Formula, Case, Functional, Remark, Result
HF adsorbed on Al-terminated Al3Ta(110), -, rev-vdW-DF2, this method missed its lab check, adsorption energy (negative values indicate binding) -0.30 eV
"atomic O adsorbed on Ge(110), with one H on each top Ge atom", coverage 0.74 per nm², HSE06-D3//r2SCAN+rVV10, "not checked against measurements; at best metastable, as a reacted form is lower in r2SCAN+rVV10; a bond of the surface opens", E_ads (negative for stable adsorption) -4.59 eV; energy of adsorption from half an isolated O2 molecule -1.87 eV
"AlMe2(OiPr) adsorbed on Si0.5Ge0.5(100)-(2×1), with one H on each dimer atom", "coverage 0.82 × 10¹⁴ cm⁻², molecular state", RPBE-D3//r2SCAN+rVV10, "not checked against measurements; one random arrangement of the alloy; counts from the monomer, though the vapour can be largely dimers; at best metastable, as a reacted form is lower in r2SCAN+rVV10", E_ads (negative for stable adsorption) -0.54 eV
SiF4 adsorption on chlorinated monoclinic HfO2(-111) bearing 2.3 μ1-Cl and 6.9 μ2-Cl per nm², "coverage 0.76 × 10¹⁴ cm⁻², molecular state", ωB97M-V//r2SCAN+rVV10, not checked against measurements, E_ads (negative for stable adsorption) -0.29 eV
atomic Cl adsorbed on Si-terminated IrSi(011) (axes b < a < c), -, optB88-vdW//rev-vdW-DF2, the same calculation in rev-vdW-DF2 missed its lab check, adsorption energy (negative values indicate binding) -3.61 eV; formation energy relative to HCl(g) and H2(g) -1.40 eV
MoCp2Cl2 adsorbed on Mo(110), -, rev-vdW-DF2, "this method missed its lab check; some starts fell apart, so it may be short-lived", adsorption energy (negative values indicate binding) -3.28 eV; formation energy w.r.t. Mo(s) + CH4(g) + HCl(g) + H2(g) 7.52 eV
atomic H adsorbed on the clean In0.5Ga0.5As(110) surface, 0.69 adsorbates per nm², ωB97M-V//r2SCAN+rVV10, the same calculation in r2SCAN+rVV10 missed its lab check; the alloy is an ordered stand-in, E_ads (negative for stable adsorption) -1.79 eV; energy of adsorption from half an isolated H2 molecule 0.56 eV
WOI2(ads) on W(110), -, r2SCAN+rVV10//rev-vdW-DF2, "the same calculation in rev-vdW-DF2 missed its lab check; some starts fell apart, so it may be short-lived", adsorption energy (negative values indicate binding) -6.45 eV; formation energy w.r.t. W(s) + HI(g) + H2O(g) + H2(g) -4.98 eV